First-principles data

With r2SCAN+rVV10, we obtain for MnNbSe4 (P2/m) a net magnetic moment of the monolayer of 3.88 μB per formula unit, an overall nucleus-to-nucleus thickness of the 2D sheet of 3.10 Å, a single-layer strain on separation from the parent crystal of -0.4 %, an interlayer distance in the bulk crystal of 6.02 Å and a shortest interlayer contact distance d$_{min}$ of 3.63 Å.
Calculations on Cl$_{6}$Li$_{2}$Mo (No. 148) with r2SCAN+U+rVV10 yield a net magnetic moment of the monolayer of 2 μB per formula unit, an overall nucleus-to-nucleus thickness of the 2D sheet of 2.74 Å, a single-layer strain on separation from the parent crystal of 0.0 %, an interlayer distance in the bulk crystal of 5.74 Å and a shortest interlayer contact distance d$_{min}$ of 3.61 Å.
Calculations on EuIO (No. 129) with r2SCAN+rVV10 yield a net magnetic moment of the monolayer of 6 μB per formula unit, an overall nucleus-to-nucleus thickness of the 2D sheet of 6.17 Å, a single-layer strain on separation from the parent crystal of -0.2 %, an interlayer distance in the bulk crystal of 9.27 Å and a shortest interlayer contact distance d$_{min}$ of 4.22 Å.
Calculations on U2HfS6 (C2/m) with r2SCAN+rVV10 yield a net magnetic moment of the monolayer of 4 μB per formula unit, an overall nucleus-to-nucleus thickness of the 2D sheet of 2.82 Å, an interlayer distance in the bulk crystal of 5.82 Å and a shortest interlayer contact distance d$_{min}$ of 3.71 Å.
Calculations on C12H10Br2FeN2O6 (P21/c) with r2SCAN+rVV10 yield a net magnetic moment of the monolayer of 4 μB per formula unit, an overall nucleus-to-nucleus thickness of the 2D sheet of 10.83 Å, an interlayer distance in the bulk crystal of 10.12 Å and a shortest interlayer contact distance d$_{min}$ of 2.80 Å.
With r2SCAN+rVV10, we obtain for Ba$_{3}$Pt$_{2}$ (No. 166) a net magnetic moment of the monolayer of 0.54 μB per formula unit, an overall nucleus-to-nucleus thickness of the 2D sheet of 6.82 Å, a single-layer strain on separation from the parent crystal of 0.7 %, an interlayer distance in the bulk crystal of 11.24 Å and a shortest interlayer contact distance d$_{min}$ of 5.01 Å.
With r2SCAN+rVV10, we obtain for HfTa$_{2}$Te$_{6}$ (No. 12) a net magnetic moment of the monolayer of 1.05 μB per formula unit, an overall nucleus-to-nucleus thickness of the 2D sheet of 3.71 Å, an interlayer distance in the bulk crystal of 6.83 Å and a shortest interlayer contact distance d$_{min}$ of 3.91 Å.
Calculations on C8H11FeO5 (P21/m) with r2SCAN+rVV10 yield a net magnetic moment of the monolayer of 0.00 μB per formula unit, an overall nucleus-to-nucleus thickness of the 2D sheet of 8.59 Å, an interlayer distance in the bulk crystal of 7.37 Å and a shortest interlayer contact distance d$_{min}$ of 2.37 Å.